{"compound": "Rh", "space_group": "Fm-3m, #225", "system": "freestanding [100]-oriented nanowire, 0.83 nm in diameter,, 15 atoms/cell", "method": "DFT (r2SCAN)", "remark": "this method missed its lab check on elements' work functions; magnetic here, unlike the bulk, perhaps spuriously", "work function [eV]": 4.45}
{"compound": "free-standing (100) slab of monoclinic (P21/c) Hf0.5Zr0.5O2 with 6 cation layers", "system": "cations ordered in alternating Hf and Zr planes, 4 H2O per surface, in-plane cell area 27 Å²", "method": "PBEsol on r2SCAN+rVV10 geometries", "remark": "not checked against measurements", "energy relative to the bulk monoclinic (P21/c) phase and free H2O at 0 K [meV per cation]": -285.5}